First-principles data

cubic Pd$_{2}$AgBi [Fm$\bar{3}$m] was studied in r2SCAN, where its interband ε$_{2}$ at 3 eV equals 19 and its interband ε$_{2}$ at 5 eV equals 6.7. Within r2SCAN, orthorhombic CaLaPd$_{10}$ [Pmmm] is found to have an interband ε$_{2}$ at 0.5 eV of 43, an interband ε$_{2}$ at 0.75 eV of 34, an interband ε$_{2}$ at 1 eV of 39, an interband ε$_{2}$ at 1.25 eV of 40, an interband ε$_{2}$ at 1.5 eV of 27 and an interband ε$_{2}$ at 2 eV of 20. hexagonal MoGe$_{2}$ [P6$_{2}$22] was studied in r2SCAN, where its interband ε$_{2}$ at 0.5 eV equals 5.2, its interband ε$_{2}$ at 0.75 eV equals 11, its interband ε$_{2}$ at 1 eV equals 19, its interband ε$_{2}$ at 1.25 eV equals 31, its interband ε$_{2}$ at 1.5 eV equals 36 and its interband ε$_{2}$ at 2 eV equals 27. Within r2SCAN, cubic SrPt$_{4}$Sn$_{12}$ [Im$\bar{3}$] is found to have an interband ε$_{2}$ at 3 eV of 15 and an interband ε$_{2}$ at 5 eV of 6.2. Within r2SCAN, tetragonal ZrNbCu$_{2}$Si$_{4}$ [P4mm] is found to have an interband ε$_{2}$ at 0.5 eV of 22, an interband ε$_{2}$ at 0.75 eV of 29, an interband ε$_{2}$ at 1 eV of 32, an interband ε$_{2}$ at 1.25 eV of 26, an interband ε$_{2}$ at 1.5 eV of 26 and an interband ε$_{2}$ at 2 eV of 29. Hf6IrIn2 [P-62m] was studied in r2SCAN, where its interband ε$_{2}$ at 0.5 eV equals 51, its interband ε$_{2}$ at 0.75 eV equals 34, its interband ε$_{2}$ at 1 eV equals 24, its interband ε$_{2}$ at 1.25 eV equals 21, its interband ε$_{2}$ at 1.5 eV equals 19 and its interband ε$_{2}$ at 2 eV equals 17. Within r2SCAN, rhombohedral Ca$_{4}$Zn$_{3}$Ge [R$\bar{3}$m] is found to have an interband ε$_{2}$ at 0.5 eV of 52, an interband ε$_{2}$ at 0.75 eV of 24, an interband ε$_{2}$ at 1 eV of 12, an interband ε$_{2}$ at 1.25 eV of 11, an interband ε$_{2}$ at 1.5 eV of 16 and an interband ε$_{2}$ at 2 eV of 13. Within r2SCAN, monoclinic ScHfAg [C2/m] is found to have an interband ε$_{2}$ at 0.5 eV of 54, an interband ε$_{2}$ at 0.75 eV of 43, an interband ε$_{2}$ at 1 eV of 39, an interband ε$_{2}$ at 1.25 eV of 30, an interband ε$_{2}$ at 1.5 eV of 33 and an interband ε$_{2}$ at 2 eV of 21. orthorhombic La$_{2}$Au$_{3}$Al$_{4}$Si$_{2}$ [Cmmm] was studied in r2SCAN, where its interband ε$_{2}$ at 3 eV equals 14 and its interband ε$_{2}$ at 5 eV equals 8.2. cubic AgIn$_{7}$ [Fm$\bar{3}$m] was studied in r2SCAN, where its interband ε$_{2}$ at 3 eV equals 4.3 and its interband ε$_{2}$ at 5 eV equals 1.3. Within r2SCAN, cubic Li$_{2}$AuTl [F$\bar{4}$3m] is found to have an interband ε$_{2}$ at 0.5 eV of 12, an interband ε$_{2}$ at 0.75 eV of 14, an interband ε$_{2}$ at 1 eV of 22, an interband ε$_{2}$ at 1.25 eV of 30, an interband ε$_{2}$ at 1.5 eV of 13 and an interband ε$_{2}$ at 2 eV of 4.0. tetragonal Cu$_{2}$GeSe$_{4}$ [I$\bar{4}$2m] was studied in r2SCAN, where its interband ε$_{2}$ at 3 eV equals 2.7 and its interband ε$_{2}$ at 5 eV equals 8.9. Within r2SCAN, CsCl-type TiCo is found to have an interband ε$_{2}$ at 3 eV of 30 and an interband ε$_{2}$ at 5 eV of 8.8. Within r2SCAN, hexagonal Y$_{4}$AlN$_{3}$ [P6$_{3}$/mmc] is found to have an interband ε$_{2}$ at 0.5 eV of 8.2, an interband ε$_{2}$ at 0.75 eV of 11, an interband ε$_{2}$ at 1 eV of 25, an interband ε$_{2}$ at 1.25 eV of 18, an interband ε$_{2}$ at 1.5 eV of 9.5 and an interband ε$_{2}$ at 2 eV of 5.7. tetragonal ZrBi$_{2}$ [I4/mcm] was studied in r²SCAN+rVV10, where its interband ε$_{2}$ at 3 eV equals 21 and its interband ε$_{2}$ at 5 eV equals 9.9. Within r2SCAN, orthorhombic NbW$_{2}$Si$_{6}$ [C222] is found to have an interband ε$_{2}$ at 0.5 eV of 20, an interband ε$_{2}$ at 0.75 eV of 14, an interband ε$_{2}$ at 1 eV of 8.9, an interband ε$_{2}$ at 1.25 eV of 5.0, an interband ε$_{2}$ at 1.5 eV of 11 and an interband ε$_{2}$ at 2 eV of 22. Within r2SCAN, trigonal Fe$_{2}$Ni [P$\bar{3}$m1] is found to have an interband ε$_{2}$ at 0.5 eV of 26, an interband ε$_{2}$ at 0.75 eV of 25, an interband ε$_{2}$ at 1 eV of 17, an interband ε$_{2}$ at 1.25 eV of 16, an interband ε$_{2}$ at 1.5 eV of 17 and an interband ε$_{2}$ at 2 eV of 21. cubic Ru$_{2}$MnSn [Fm$\bar{3}$m] was studied in r2SCAN, where its interband ε$_{2}$ at 3 eV equals 18 and its interband ε$_{2}$ at 5 eV equals 7.5. tetragonal Mg$_{2}$Bi [I4/mmm] was studied in r2SCAN, where its interband ε$_{2}$ at 0.5 eV equals 2.5, its interband ε$_{2}$ at 0.75 eV equals 7.8, its interband ε$_{2}$ at 1 eV equals 16, its interband ε$_{2}$ at 1.25 eV equals 25, its interband ε$_{2}$ at 1.5 eV equals 34 and its interband ε$_{2}$ at 2 eV equals 27. Within r2SCAN, Rb2PtNpO6 [I4/mmm] is found to have an interband ε$_{2}$ at 0.5 eV of 5.9, an interband ε$_{2}$ at 0.75 eV of 8.7, an interband ε$_{2}$ at 1 eV of 5.9, an interband ε$_{2}$ at 1.25 eV of 1.9, an interband ε$_{2}$ at 1.5 eV of 3.0 and an interband ε$_{2}$ at 2 eV of 6.8. tetragonal GaHfS [P4/nmm] was studied in r2SCAN, where its interband ε$_{2}$ at 0.5 eV equals 20, its interband ε$_{2}$ at 0.75 eV equals 13, its interband ε$_{2}$ at 1 eV equals 7.3, its interband ε$_{2}$ at 1.25 eV equals 7.0, its interband ε$_{2}$ at 1.5 eV equals 13 and its interband ε$_{2}$ at 2 eV equals 10. tetragonal Zr$_{2}$TiNbN [P4/mmm] was studied in r2SCAN, where its interband ε$_{2}$ at 0.5 eV equals 86, its interband ε$_{2}$ at 0.75 eV equals 51, its interband ε$_{2}$ at 1 eV equals 34, its interband ε$_{2}$ at 1.25 eV equals 28, its interband ε$_{2}$ at 1.5 eV equals 27 and its interband ε$_{2}$ at 2 eV equals 21. InGa2 [I4/mmm] was studied in r2SCAN, where its interband ε$_{2}$ at 0.5 eV equals 105, its interband ε$_{2}$ at 0.75 eV equals 60, its interband ε$_{2}$ at 1 eV equals 45, its interband ε$_{2}$ at 1.25 eV equals 43, its interband ε$_{2}$ at 1.5 eV equals 45 and its interband ε$_{2}$ at 2 eV equals 16. Within r2SCAN, CsRu2O8 [R-3m] is found to have an interband ε$_{2}$ at 0.5 eV of 0.23, an interband ε$_{2}$ at 0.75 eV of 0.00, an interband ε$_{2}$ at 1 eV of 0.00, an interband ε$_{2}$ at 1.25 eV of 0.00, an interband ε$_{2}$ at 1.5 eV of 0.00 and an interband ε$_{2}$ at 2 eV of 0.00. Within r2SCAN, monoclinic Ti$_{2}$Pd$_{3}$Cu$_{2}$ [C2/m] is found to have an interband ε$_{2}$ at 3 eV of 23 and an interband ε$_{2}$ at 5 eV of 7.7. Within r2SCAN, rhombohedral Li$_{3}$Pt$_{2}$In$_{3}$ [R3m] is found to have an interband ε$_{2}$ at 3 eV of 7.6 and an interband ε$_{2}$ at 5 eV of 5.0. Within r2SCAN, orthorhombic Li$_{5}$ScPd$_{6}$ [Cmmm] is found to have an interband ε$_{2}$ at 0.5 eV of 27, an interband ε$_{2}$ at 0.75 eV of 29, an interband ε$_{2}$ at 1 eV of 24, an interband ε$_{2}$ at 1.25 eV of 21, an interband ε$_{2}$ at 1.5 eV of 20 and an interband ε$_{2}$ at 2 eV of 19. tetragonal PdCu$_{8}$ [I4/mmm] was studied in r2SCAN, where its interband ε$_{2}$ at 3 eV equals 8.0 and its interband ε$_{2}$ at 5 eV equals 5.8. Within r2SCAN, cubic Ti$_{2}$VMo [Fm$\bar{3}$m] is found to have an interband ε$_{2}$ at 3 eV of 22 and an interband ε$_{2}$ at 5 eV of 9.7. Within r2SCAN, cubic MnPd$_{6}$Cu [Fm$\bar{3}$m] is found to have an interband ε$_{2}$ at 0.5 eV of 60, an interband ε$_{2}$ at 0.75 eV of 41, an interband ε$_{2}$ at 1 eV of 33, an interband ε$_{2}$ at 1.25 eV of 28, an interband ε$_{2}$ at 1.5 eV of 25 and an interband ε$_{2}$ at 2 eV of 19. tetragonal Hf$_{4}$PdAu [P4/mmm] was studied in r2SCAN, where its interband ε$_{2}$ at 0.5 eV equals 50, its interband ε$_{2}$ at 0.75 eV equals 45, its interband ε$_{2}$ at 1 eV equals 36, its interband ε$_{2}$ at 1.25 eV equals 26, its interband ε$_{2}$ at 1.5 eV equals 23 and its interband ε$_{2}$ at 2 eV equals 24. Within r2SCAN, TiPd5Cu2 [Pbam] is found to have an interband ε$_{2}$ at 0.5 eV of 58, an interband ε$_{2}$ at 0.75 eV of 47, an interband ε$_{2}$ at 1 eV of 45, an interband ε$_{2}$ at 1.25 eV of 58, an interband ε$_{2}$ at 1.5 eV of 47 and an interband ε$_{2}$ at 2 eV of 33.